Computed values

Compound  Space group  Method  Result
Al2 Au7 Zn2  Imm2, no. 44  r2SCAN meta-GGA  intraband plasma frequency 6.67 eV; Fermi velocity vF (rms) 10.9 ×10⁵ m/s; ρ0λ product 12.6 ×10⁻¹⁶ Ω m²; minimum plasma frequency 5.72 eV; largest principal plasma frequency 7.51 eV; product of bulk resistivity and mean free path (ρ0λ) along the optimal axis 10.6 ×10⁻¹⁶ Ω m²
Ce2 Cs2 S3 Te1  P3m1, no. 156  r2SCAN+rVV10  Vzz(Te) 3.46 ×10²¹ V/m²; asymmetry parameter of the electric field gradient at Te 0.00
Ag2 Al4 Ba3  C2/m, no. 12  r2SCAN meta-GGA  Im ε_inter at ħω = 0.5 eV 35; Im ε_inter at ħω = 0.75 eV 32; Im ε_inter at ħω = 1 eV 28; Im ε_inter at ħω = 1.25 eV 19; Im ε_inter at ħω = 1.5 eV 16; Im ε_inter at ħω = 2 eV 15
Ir2 Ti5 V1  P-4m2, no. 115  r2SCAN meta-GGA  bulk modulus 183 GPa
Cs1 F6 Mo1 Sr1  Imma, no. 74  r2SCAN+U  mean atomic spin moment of molybdenum including its induced spin density 3 μB
Au2 Ga2 Gd1 Zr1  P-6m2, no. 187  r2SCAN meta-GGA  atomic volume 19.8 Å3/atom
MgMnPt2  P4/mmm  r2SCAN meta-GGA  net magnetic moment μ 0.00 Bohr magnetons per atom
FeC4O4·2H2O  R-3, no. 148  r2SCAN+U+rVV10  spin splitting between the valence band edges 0.08 eV; absolute difference between majority- and minority-spin CBM energies 0.00 eV